DFT results

Crystal; Symmetry; Method; Result
LaIn(AsO4)2; I-4; r2SCAN; "maximum Pockels coefficient r_max 1.74 pm/V; max. electro-optic FOM (n³r) 14.3 pm/V; maximum electro-optic figure of merit n³r/ε (ε along the field) 0.86 pm/V"
La4Ga6O15; Ima2; r2SCAN; "maximum Pockels coefficient r_max 2.13 pm/V; max. electro-optic FOM (n³r) 16.3 pm/V; maximum electro-optic figure of merit n³r/ε (ε along the field) 0.70 pm/V"
thallium(I) chlorate; R3m; r2SCAN; "maximum Pockels coefficient r_max 10.3 pm/V; max. electro-optic FOM (n³r) 59.9 pm/V; maximum electro-optic figure of merit n³r/ε (ε along the field) 3.70 pm/V"
TlSrVO4; P212121; r2SCAN; "maximum Pockels coefficient r_max 0.36 pm/V; max. electro-optic FOM (n³r) 3.07 pm/V; maximum electro-optic figure of merit n³r/ε (ε along the field) 0.16 pm/V"
ZnTa2O6; Imm2; r2SCAN; "maximum Pockels coefficient r_max 16.0 pm/V; max. electro-optic FOM (n³r) 173 pm/V; maximum electro-optic figure of merit n³r/ε (ε along the field) 6.23 pm/V"
Li2GeO3; Cmc21; r2SCAN; "maximum Pockels coefficient r_max 1.83 pm/V; max. electro-optic FOM (n³r) 9.22 pm/V; maximum electro-optic figure of merit n³r/ε (ε along the field) 1.23 pm/V"
Zr3Ni4Bi4; I-42m; r2SCAN; "maximum Pockels coefficient r_max 2.25 pm/V; max. electro-optic FOM (n³r) 206 pm/V; maximum electro-optic figure of merit n³r/ε (ε along the field) 8.41 pm/V"
AgCdAlTe3; Cm; r2SCAN and r2SCAN+rVV10; "maximum Pockels coefficient r_max 7.18 pm/V; max. electro-optic FOM (n³r) 155 pm/V; maximum electro-optic figure of merit n³r/ε (ε along the field) 15.4 pm/V"
Tb3CuSnS7; P63; r2SCAN; "maximum Pockels coefficient r_max 1.34 pm/V; max. electro-optic FOM (n³r) 25.0 pm/V; maximum electro-optic figure of merit n³r/ε (ε along the field) 1.72 pm/V"
CaNb2F12; C2; r2SCAN and r2SCAN+rVV10; "maximum Pockels coefficient r_max 0.62 pm/V; max. electro-optic FOM (n³r) 2.13 pm/V; maximum electro-optic figure of merit n³r/ε (ε along the field) 0.37 pm/V"
YBO2Se; Cmc21; r2SCAN; "maximum Pockels coefficient r_max 0.72 pm/V; max. electro-optic FOM (n³r) 6.68 pm/V; maximum electro-optic figure of merit n³r/ε (ε along the field) 0.60 pm/V"
LaAl3(BO3)4; R32; r2SCAN; "maximum Pockels coefficient r_max 1.14 pm/V; max. electro-optic FOM (n³r) 6.67 pm/V; maximum electro-optic figure of merit n³r/ε (ε along the field) 0.66 pm/V"
Cu2GaAlTe4; I-4; r2SCAN and r2SCAN+rVV10; "maximum Pockels coefficient r_max 5.16 pm/V; max. electro-optic FOM (n³r) 163 pm/V; maximum electro-optic figure of merit n³r/ε (ε along the field) 14.0 pm/V"
chalcopyrite zinc tin phosphide; I-42d; r2SCAN; "maximum Pockels coefficient r_max 2.88 pm/V; max. electro-optic FOM (n³r) 98.8 pm/V; maximum electro-optic figure of merit n³r/ε (ε along the field) 7.71 pm/V"
Ca4AsPO; I4mm; r2SCAN; "maximum Pockels coefficient r_max 1.39 pm/V; max. electro-optic FOM (n³r) 25.0 pm/V; maximum electro-optic figure of merit n³r/ε (ε along the field) 1.18 pm/V"
RbCd(NO2)3; R3; r2SCAN; "maximum Pockels coefficient r_max 3.50 pm/V; max. electro-optic FOM (n³r) 16.0 pm/V; maximum electro-optic figure of merit n³r/ε (ε along the field) 2.75 pm/V"
BaAu2GeSe2S2; C2; r2SCAN and r2SCAN+rVV10; "maximum Pockels coefficient r_max 6.45 pm/V; max. electro-optic FOM (n³r) 104 pm/V; maximum electro-optic figure of merit n³r/ε (ε along the field) 7.70 pm/V"
Cu2CdSiSe2S2; Fmm2; r2SCAN; "maximum Pockels coefficient r_max 2.96 pm/V; max. electro-optic FOM (n³r) 62.9 pm/V; maximum electro-optic figure of merit n³r/ε (ε along the field) 6.06 pm/V"
HgO; P3221; r2SCAN and r2SCAN+rVV10; "maximum Pockels coefficient r_max 3.46 pm/V; max. electro-optic FOM (n³r) 43.3 pm/V; maximum electro-optic figure of merit n³r/ε (ε along the field) 4.23 pm/V"
InAlN2; Pna21; r2SCAN; "maximum Pockels coefficient r_max 1.52 pm/V; max. electro-optic FOM (n³r) 20.4 pm/V; maximum electro-optic figure of merit n³r/ε (ε along the field) 1.82 pm/V"
Zr2Ni2AlSb; I-42d; r2SCAN; "maximum Pockels coefficient r_max 4.29 pm/V; max. electro-optic FOM (n³r) 388 pm/V; maximum electro-optic figure of merit n³r/ε (ε along the field) 14.9 pm/V"
C8H4O4Sn; C2; r2SCAN and r2SCAN+rVV10; "maximum Pockels coefficient r_max 3.65 pm/V; max. electro-optic FOM (n³r) 21.7 pm/V; maximum electro-optic figure of merit n³r/ε (ε along the field) 3.10 pm/V"
CoAl3O6; R3; r2SCAN and r2SCAN+U; "maximum Pockels coefficient r_max 1.73 pm/V; max. electro-optic FOM (n³r) 14.6 pm/V; maximum electro-optic figure of merit n³r/ε (ε along the field) 1.45 pm/V"
ZnGaON; Pmc21; r2SCAN; "maximum Pockels coefficient r_max 4.05 pm/V; max. electro-optic FOM (n³r) 46.6 pm/V; maximum electro-optic figure of merit n³r/ε (ε along the field) 4.33 pm/V"
half-Heusler titanium cobalt antimonide; F-43m; r2SCAN; "maximum Pockels coefficient r_max 1.51 pm/V; max. electro-optic FOM (n³r) 120 pm/V; maximum electro-optic figure of merit n³r/ε (ε along the field) 4.07 pm/V; optical index n 4.294"
InNb3(PO4)6; R3; r2SCAN; "maximum Pockels coefficient r_max 2.33 pm/V; max. electro-optic FOM (n³r) 13.2 pm/V; maximum electro-optic figure of merit n³r/ε (ε along the field) 1.24 pm/V"
InAlS3; Cmc21; r2SCAN and r2SCAN+rVV10; "maximum Pockels coefficient r_max 2.19 pm/V; max. electro-optic FOM (n³r) 40.0 pm/V; maximum electro-optic figure of merit n³r/ε (ε along the field) 2.99 pm/V"
BiZn2SbO6; R3; r2SCAN; "maximum Pockels coefficient r_max 24.0 pm/V; max. electro-optic FOM (n³r) 242 pm/V; maximum electro-optic figure of merit n³r/ε (ε along the field) 5.10 pm/V"
barium metasilicate; P212121; r2SCAN; "maximum Pockels coefficient r_max 1.35 pm/V; max. electro-optic FOM (n³r) 6.44 pm/V; maximum electro-optic figure of merit n³r/ε (ε along the field) 0.40 pm/V"
lanthanum metaphosphate; C2221; r2SCAN; "maximum Pockels coefficient r_max 1.23 pm/V; max. electro-optic FOM (n³r) 5.47 pm/V; maximum electro-optic figure of merit n³r/ε (ε along the field) 0.74 pm/V"
strontium magnesium fluoride; Cmc21; r2SCAN; "maximum Pockels coefficient r_max 1.92 pm/V; max. electro-optic FOM (n³r) 5.76 pm/V; maximum electro-optic figure of merit n³r/ε (ε along the field) 0.37 pm/V"
Al4SnO7; Pmn21; r2SCAN; "maximum Pockels coefficient r_max 2.41 pm/V; max. electro-optic FOM (n³r) 12.5 pm/V; maximum electro-optic figure of merit n³r/ε (ε along the field) 1.93 pm/V"